Calculations on an ordered monolayer of the amine C4H11N (R-NH2 → RNH2*, R = butyl) on pristine NiAl(110) (areal density 4.33 nm⁻², 1-molecule supercell) with rev-vdW-DF2 (remark: this kind of calculation missed its lab check) yield a d_SAM (top uncoated-surface atom to top adsorbate atom, excl. H) of 5.9 Å.
Calculations on the (Na_Sr–Na_Sr) defect complex in tetragonal SrTiO3 [I4/mcm, No. 140] (charge -1, spin 1/2, about C1 symmetry, nucleus: Ti with 6 O at 1.84 to 2.09 Å, 2.07 Å from the atom with the most spin, mean of 2 alike) with hybrid DFT (HSE06) (remark: this charge is never the stable one; some of the distortion may be the host's own) yield an isotropic part of the ⁴⁷Ti hyperfine tensor of 3.27 MHz, an A_dip(⁴⁷Ti) (A∥ = A_iso + 2A_dip) of -0.21 MHz, an e²qQ/h of ⁴⁷Ti of -11.3 MHz, a quadrupolar asymmetry parameter ηQ of 0.81, a spin-up minus spin-down electron count in the atom's Voronoi cell of -0.026 electrons and a s-orbital spin population in the atom's PAW sphere of -0.001 electrons.
Calculations on an ordered monolayer of the amine C10H6F17N (R-NH2 → RNH2*, R = 1H,1H,2H,2H-perfluorodecyl) on (110) face of bare tantalum (areal density 3.72 nm⁻², 2-molecule supercell) with optB88-vdW on rev-vdW-DF2 geometries (remark: not checked against measurements) yield an average reaction energy per adsorbate (uncoated surface and gas as reference, negative = favourable) of -2.20 eV.
With hybrid DFT (HSE06), we obtain for a vanadium-on-Si substitution adjacent to a missing C atom in 4H-SiC [P6_3mc, No. 186] (4H polytype, charge +2, spin 1/2, on the hexagonal site of C and the quasi-cubic site of Si, about Cs symmetry, nucleus: Si with 3 C at 1.84 to 1.86 Å, 2.94 Å from the atom with the most spin) (remark: the isotropic part lacks core polarization) an A_iso(²⁹Si) of 15.3 MHz and an anisotropic ²⁹Si hyperfine constant b (A∥ = a + 2b) of 1.58 MHz.